Simulation summary

1. CaRh3SnSi (P-6m2, No. 187): r²SCAN wavelength of the dip in reflectivity 690 nm, reflectivity at the dip 63 %
2. Y3Mg3Cu2Ag (P-62m, No. 189): r²SCAN wavelength of the dip in reflectivity 420 nm, reflectivity at the dip 51 %
3. YCuAsO (P4/nmm): r²SCAN wavelength of the dip in reflectivity 670 nm, reflectivity at the dip 9 %
4. Y8CP3Se4 (R-3m): r²SCAN wavelength of the dip in reflectivity 720 nm, reflectivity at the dip 13 %
5. ThSbTe (P4/nmm): r2SCAN+rVV10 wavelength of the dip in reflectivity 670 nm, reflectivity at the dip 29 %
6. VMnRuGa (F-43m, No. 216): r²SCAN wavelength of the dip in reflectivity 390 nm, reflectivity at the dip 52 %
7. SrMg2In2 (I4/mmm, No. 139): r²SCAN wavelength of the dip in reflectivity 470 nm, reflectivity at the dip 41 %
8. La2Rh2Zn (Immm): r²SCAN wavelength of the dip in reflectivity 470 nm, reflectivity at the dip 46 %
9. Ca2Al (Pnma, No. 62): r²SCAN wavelength of the dip in reflectivity 620 nm, reflectivity at the dip 56 %
10. Sr3AuN (Pm-3m): r2SCAN+rVV10 wavelength of the dip in reflectivity 540 nm, reflectivity at the dip 18 %
11. Y3PdAl3Si2 (P-62m, No. 189): r²SCAN wavelength of the dip in reflectivity 500 nm, reflectivity at the dip 48 %
12. Y3Cu2Ga3 (Cmcm, No. 63): r²SCAN wavelength of the dip in reflectivity 420 nm, reflectivity at the dip 36 %